* monoclinic Sn₃Ge₃Se₂STe₃ (Cm, No. 8): r2SCAN meta-GGA (remark: doubtful) average electron effective mass 0.23 mₑ
* rhombohedral GeBi₂Te₄ (R3̄m, No. 166), sheet, number of layers: 2: r2SCAN+rVV10 CBM depth below vacuum 4.2 eV
* Ga4AlIn3O12 (R3): DFT (PBE) cell volume per atom 11 Å^3/atom
* Al2PSb (P-4m2): DFT (PBEsol) cell volume per atom 25 Å^3/atom
* rhombohedral Ta₂LiNaO₆ (R3, No. 146), W on the Ta site (site 2 of 2), 1 of 8 replaced: DFT (PBE) (remark: doubtful: it includes the strain energy of another functional's geometry) energy of substitution 3.3 eV
* rhombohedral GaS (R3̄m, No. 166), sheet, 1L nanosheet: PBE+D3(BJ) CBM depth below vacuum 3.8 eV
* cubic Sn₂CaSrO₆ (Fm3̄m, No. 225): r2SCAN meta-GGA average electron effective mass 0.22 mₑ
* orthorhombic Ni₃CoSi₈ (Cmmm, No. 65), Ge on the Si site (next to 2 Co, 2 Ni and 6 Si), 6.25% Ge doping: DFT-LDA density of states within about 0.4 eV of the Fermi energy 0.209 states/eV per atom
* rhombohedral Ti₂CN(112̄0) slab (R3̄m, No. 166), 7.5 Å thick film: DFT-LDA average nearest-neighbor distance 2.029 Å, slab thickness between the outermost nuclei 6.016 Å, minimum distance between any two atoms 1.971 Å
* Zn15PS14 (Cm): DFT-LDA (remark: doubtful) max. atomic spin moment m_s 0.000 μB
* epsilon-Fe2N-type W₂C, F on the C site (site 2 of 2), 1 of 9 replaced: DFT (PBEsol) density of states within about 0.4 eV of the Fermi energy 0.502 states/eV per atom
* trigonal Sn₃STe₂ (P3̄m1, No. 164): MACE-MPA-0 (machine-learned potential) formation energy -0.3 eV per atom